LaSb₃ (Pm3̄m) by r2SCAN+rVV10 => average volume per atom 27.9 Å³/atom
Al2SnS4 (Cccm) by r²SCAN => principal EFG component Vzz at the Al site -1.31 ×10²¹ V/m², (Vxx − Vyy)/Vzz at the Al site 0.34, modulus of the aluminum nuclear quadrupole coupling e²Qq/h 4.63 MHz, highest nuclear quadrupole resonance frequency of aluminum 1.36 MHz, principal EFG component Vzz at the Sn site 3.11 ×10²¹ V/m², (Vxx − Vyy)/Vzz at the Sn site 0.75
HgI₆In₂U (P1) by HSE06 => maximum magnitude of the atomic-sphere moment μ(U) 2.03 Bohr magnetons
CdFrGdSe₃ (Cmcm) by r2SCAN+rVV10 => Gd 5d orbital occupancy per atom 1.8, Gd 4f orbital occupancy per atom 7.1, barycentre of the filled part of the Gd 4f band referenced to the valence band edge Ev -4.45 eV, Cd 4d orbital occupancy per atom 10, barycentre of the filled part of the Cd 4d band referenced to the valence band edge Ev -7.99 eV, Se 4p orbital occupancy per atom 4.9
Ga₄Pt₂Y₃ (C2/m) by r²SCAN => elastic constant C11 163 GPa, elastic constant C12 86.9 GPa, elastic constant C13 53.3 GPa, elastic constant C22 187 GPa, elastic constant C23 69.4 GPa, elastic constant C33 155 GPa
C15H9NO2 (P-1) by r²SCAN => r2SCAN Eg w/o SOC 0.97 eV
LaPdScSe3 (P21/m) by r²SCAN => Fermi-level DOS projected onto La 5d orbitals (per eV per La atom) 0.036, Fermi-level DOS projected onto La 4f orbitals (per eV per La atom) 0.008, Fermi-level DOS projected onto Pd 4d orbitals (per eV per Pd atom) 0.057, Fermi-level DOS projected onto Sc 3d orbitals (per eV per Sc atom) 0.037, Fermi-level DOS projected onto Se 4p orbitals (per eV per Se atom) 0.021
Y2Ti2Si2C (I4/mmm) by r²SCAN => Ti–C nearest-neighbor distance 2.07 Å, Y–C nearest-neighbor distance 2.50 Å, Ti–Si nearest-neighbor distance 2.78 Å
K₂P₄SnZn₃ (Cm) by r²SCAN => electron DOS effective mass 0.27 m_0, conduction-band effective DOS at 300 K 3.6e+18 cm⁻³, spacing of the two lowest CBs 1.27 eV, mh 0.44 m_0, density of states effective mass of holes 0.77 m_0, valence band effective density of states Nv at 300 K 1.7e+19 cm⁻³
La₅Sb₃ (P6₃/mcm) by r2SCAN+rVV10 => average La Bader charge 1.10 e, average Sb Bader charge -1.76 e
S₄Ta₃Te₂ (P3m1) by r2SCAN+rVV10 => calculated SOC-corrected band gap 0.00 eV
AgPd₉Zn₂ (P4/mmm) by r²SCAN => avg. Im ε_inter for λ from 800 to 2500 nm 41